DFT results

formula	symmetry	theory	result
orthorhombic Li₂PbO₃	Cmc2₁	MACE-MPA-0 (machine-learned potential)	shear modulus (Hill average) 29.21 GPa; Young's modulus (Hill average) 75.44 GPa; Poisson's ratio (Hill average) 0.291; longitudinal speed of sound in a polycrystal 4.160 km/s; transverse speed of sound in a polycrystal 2.257 km/s; elastic Debye temperature 319.0 K
CaInF6	Fm-3m	PET-MAD-S 1.6 (machine-learned potential)	shear modulus (Hill average) 19.00 GPa; Young's modulus (Hill average) 51.20 GPa; elastic constant C11 135.3 GPa; elastic constant C12 16.23 GPa; elastic constant C44 6.58 GPa; Poisson's ratio (Hill average) 0.347
Na2BrI	P4/mmm	PBEsol+D3	shear modulus (Hill average) 11.72 GPa; Young's modulus (Hill average) 29.77 GPa; energy relative to the Imma structure 6.24 meV/atom; Poisson's ratio (Hill average) 0.270; longitudinal speed of sound in a polycrystal 3.185 km/s
tetragonal Sr₅Cd	P4/mmm	SevenNet-0 (machine-learned potential)	shear modulus (Hill average) 7.92 GPa; Young's modulus (Hill average) 20.15 GPa; elastic constant C11 28.51 GPa; elastic constant C12 5.27 GPa; elastic constant C13 10.53 GPa; elastic constant C33 23.28 GPa